Simulation summary

Crystal & System & Theory & Remark & Segregation energy at the preferred site with respect to the substitutional position in bulk Cu (negative = exothermic) [eV] \\
\hline
Fe at the Cu Σ11 (113) symmetric tilt GB with [1$\bar{1}$0] tilt axis (fcc) & one impurity atom per 0.85 nm² & DFT (PBEsol) & the same calculation in r2SCAN missed its lab check & 0.02 \\